Calculated properties

MgO, (110) face, 13.4 Å thick
functional: r2SCAN+rVV10
remark: doubtful: it includes the strain energy of another functional's geometry
surface energy per unit area: 2.69 J/m2
experiment: MgO (Fm-3m): mean surface energy 1.2 J/m² (298 K)